Calculated properties

* Cu substituting for Sc at the Σ11 (113)[1-10] symmetric tilt grain boundary in L12 Al3Sc, substituting for Sc 1.5 Å from the boundary plane, one solute atom per 1.11 nm²: r2SCAN meta-GGA (remark: not checked against measurements) solute segregation energy, referenced to a substitutional site in bulk Al$_3$Sc (negative values favour segregation) -1.12 eV